rutile germanium dioxide (space group No. 136), copper-for-germanium substitution (Cu_Ge), lowest-energy configuration for each charge state by HSE06 (remark: not checked against measurements) -> (0/-) CTL above the VBM 0.35 eV, dε(0/-1)/dP, referenced to the VBM -6 meV/GPa, d[EC − ε(0/-1)]/dP 59 meV/GPa
gas-phase reaction Ta(NtBu)Et3 → Ta(NtBu)Et2 + Et by a collision-limit estimate on CCSD(T)//PBE0-D3(BJ) (remark: not checked against measurements) -> maximum possible log10 k∞ at 200 °C, k∞ in s⁻¹ -14.8, maximum possible log10 k∞ at 300 °C, k∞ in s⁻¹ -8.8, maximum possible log10 k∞ at 400 °C, k∞ in s⁻¹ -4.6
gaseous MgEt(NH2), name: amido(ethyl)magnesium by B2GP-PLYP-D3(BJ)//ωB97X-D3(BJ) (remark: not checked against measurements) -> first vertical ionization energy 8.57 eV, adiabatic ionization potential 8.02 eV, adiabatic electron affinity EA_ad 0.13 eV, vertical photodetachment energy of the anion 0.59 eV
reaction of the F⁻ anion with MoO2(OH)–OMoO2OH (model compound for MoO3) that cleaves the Mo–O linkage in water, 3 extra explicit H2O, [etchant] = 1 M, incoming ligand coordinates to the metal first by ωB97M-V/SMD//B3LYP-D4 (remark: this method missed its lab check; includes the metal's uptake of water; the metal may hold too few waters; forms with a further bridge, which can be much lower, were left out) -> Gibbs free energy of the reactant complex relative to the separated reactants at 25 °C -19.0 kJ/mol, Gibbs energy of activation for TS1 measured from the separated reactants (Mo-F formation and H transfer, 25 °C) -6.9 kJ/mol, ΔG(INT) relative to isolated reactants (bond unbroken, new metal-bound group other than H₂O, T = 25 °C) -29.8 kJ/mol, relative Gibbs energy of the post-reaction complex (25 °C, separated reactants as zero) -10.8 kJ/mol
Σ83 (735)[11-2] symmetric tilt grain boundary in rock-salt TiC by PBEsol (remark: not checked against measurements) -> specific grain boundary energy 2.625 J/m²
gas-phase ion-pair formation e⁻ + SnCl3(NMe2) → SnCl2(NMe2)⁺ + Cl⁻ + e⁻ by PBE0-D3(BJ)//ωB97X-D3(BJ) (remark: not checked against measurements) -> thermodynamic threshold energy at 0 K 7.68 eV
cell of 16 MgO formula units in the NaCl structure with 3 Be substituting for Mg, most stable configuration found, fully relaxed cell, monoclinic Cm, pseudocubic a ≤ b ≤ c, monodomain, constant strain, T = 0 K by PBEsol (remark: the same calculation in r2SCAN+rVV10 missed its lab check; r2SCAN+rVV10 misses the rise in permittivity seen in real (Be,Mg)O films) -> ⟨εs⟩ 9.66, total (electronic + ionic) dielectric constant along a 9.68, zero-frequency dielectric constant for E ∥ b 9.65, static permittivity εc 9.65
amorphous ternary oxide containing gallium and zinc in a mole ratio of 1 to 2, O atom (neighbours Ga at 1.95 Å (which has 4 O), Ga at 1.95 Å (4 O), Ga at 1.97 Å (3 O), Zn at 2.20 Å (4 O); 2.59 Å from the defect) at an O vacancy (charge 0; the missing O was bonded to 2 Ga and 2 Zn; nearest metals Ga at 1.6 Å, Ga at 1.7 Å, Zn at 2.6 Å, Zn at 2.8 Å and Zn at 3.3 Å) by LAK on r2SCAN geometries (remark: such values missed their lab check; a learned potential made the glass; includes a lasting rearrangement of the glass) -> ¹⁷O NMR quadrupolar coupling parameter C_Q 2.50 MHz, quadrupolar asymmetry parameter ηQ 0.23
O at the Σ19 (116)[1-10] symmetric tilt grain boundary in bcc Mo, 1.63 solute atoms per nm² by RPBE (remark: the same calculation in r2SCAN missed its lab check) -> solute segregation energy from its most stable site in bulk Mo to the most favourable segregation site (negative for exothermic segregation) -2.53 eV
an O vacancy near the interface of amorphous Al2O3 on bixbyite In2O3(001), 7.3 Å into the bixbyite In2O3 from interface 1, at a site bonded to 4 In, Fermi level at the VBM of bixbyite In2O3, against O2 molecules by HISS (remark: one site in one model; not checked against measurements) -> ΔEf, charge state +1 1.16 eV, ΔEf, charge state 0 4.54 eV
AlCl3(ads) on θ-CuAl2(001) (Al-term., 8.2 Cl/nm² preadsorbed), lateral cell area: 1.46 nm² by RPBE//rev-vdW-DF2 (remark: the same calculation in rev-vdW-DF2 missed its lab check on clean surfaces; the surface itself rearranges; the layer rearranges into a higher form than its reference, and a lower one may exist; an adsorbed state may be short-lived) -> adsorption energy E_ads (negative = bound) 1.31 eV, change in E_ads with respect to the pristine surface (positive = less strongly bound) 2.44 eV
bare Co(0001) surface, O atom (in Cl2MoO; bonded to Mo, and to 2 Co of the surface) of reacted MoOCl4 (split into Cl2MoO (on Co) and 2 × Cl (on Co)), areal coverage of 1.19 per square nanometer by PBEsol ΔSCF on r2SCAN+rVV10 geometries (remark: not checked against measurements; other products may be lower) -> O 1s BE shift (after adding the work function of the surface without adsorbates, reference: O attached to Mo in MoOCl4 vapor) -3.11 eV
the transition state in the aqueous cleavage of the Si-N bond of Si(NHSiH3)2(OH)-NHSiH3 (a cluster model of silicon nitride) by water, 3 further explicit waters, in pure water, direct path with no adduct; at this point: Si-O forms, Si-N breaks and 3 H transfers by B3LYP-D4/C-PCM -> r(Si–N_leaving) 2.428 angstrom, magnitude of the imaginary frequency ν‡ 162 cm-1, forming Si–O bond distance 1.905 angstrom, forming bond–leaving group bond angle 173 °
adsorbed CCHCHCO on Ir(211) by rev-vdW-DF2 (remark: this method missed its lab check) -> formation energy referenced to gas-phase CH4, H2O and H2 3.66 eV
bare W(110) surface, C atom (bonded to H and 2 C, and to W of the surface; one of 2 alike) of intact adsorbed PhSH, areal coverage of 0.88 per square nanometer by r2SCAN ΔSCF on r2SCAN+rVV10 geometries (remark: its lab check passed, but had no case like this; at best metastable, as a reacted form is lower) -> carbon 1s electron binding energy below the Fermi level after calibration against a single experimental peak 283.93 eV
fragmentation of surface-bound CH3C into surface-bound CH3 and a carbon adatom on the nickel-terminated (100) face of delta-Ni2Si (axes chosen so that b < a < c) by r2SCAN+rVV10//rev-vdW-DF2 (remark: the same calculation in rev-vdW-DF2 missed its lab check) -> activation energy from the adsorbed reactant 1.37 eV